Computed values

We ran r2SCAN meta-GGA on LiPd2In [Fm-3m] and found that its net magnetization is 0.0 μ_B/atom. When tetragonal gallium vanadate [I41md, no. 109] is calculated with r2SCAN meta-GGA, the net magnetization is 0.0 μ_B/atom. We ran r2SCAN meta-GGA on cubic K2GeBr6 [Fm-3m, no. 225] and found that its net magnetization is 0.0 μ_B/atom. We ran r2SCAN+rVV10 on trigonal LuSiI [P-3m1, no. 164] and found that its net magnetization is 0.0 μ_B/atom. We ran r2SCAN+D4 on orthorhombic gold(I) sulfate [Ccce, no. 68] and found that its net magnetization is 0.0 μ_B/atom. When cubic lithium calcium silicide Li2CaSi [Fm-3m, no. 225] is calculated with DFT (PBEsol), the net magnetization is 0.0 μ_B/atom. We ran r2SCAN+rVV10 on zinc-blende gallium phosphide [F-43m, no. 216] and found that its net magnetization is 0.0 μ_B/atom. We ran r2SCAN+rVV10 on monoclinic SrSb2O2S2 [C2/m, no. 12] and found that its net magnetization is 0.0 μ_B/atom. When tetragonal intermetallic La2NiGa10 [I4/mmm, no. 139] is calculated with r2SCAN meta-GGA, the net magnetization is 0.0 μ_B/atom. We ran r2SCAN+rVV10 on tetragonal calcium nickel phosphide CaNi2P2 [I4/mmm, no. 139] and found that its net magnetization is 0.0 μ_B/atom. We ran r2SCAN+rVV10 on LuB3O6 [Ibam] and found that its net magnetization is 0.0 μ_B/atom. We ran r2SCAN meta-GGA on ZrCd3 [Pm-3m] (remark: the magnetic order is undecided) and found that its net magnetization is 0.0 μ_B/atom. We ran r2SCAN meta-GGA on SrMgBiH [P3m1] and found that its net magnetization is 0.0 μ_B/atom. When YSi3 [I4/mmm] is calculated with r2SCAN meta-GGA, the net magnetization is 0.0 μ_B/atom. When tetragonal potassium rhodium arsenide KRhAs [P4/nmm, no. 129] is calculated with r2SCAN+rVV10, the net magnetization is 0.0 μ_B/atom. We ran r2SCAN meta-GGA on YPt2Al [Fm-3m] and found that its net magnetization is 0.0 μ_B/atom.